DFT results

Calculations on orthorhombic BaSi<sub>2</sub> with r²SCAN+rVV10 yield a total magnetic moment per atom of 0.00 μ_B/atom. Calculations on C<sub>4</sub>F<sub>12</sub>P<sub>2</sub> in P-1, triclinic with r²SCAN+rVV10 yield a total magnetic moment per atom of 0.00 μ_B/atom.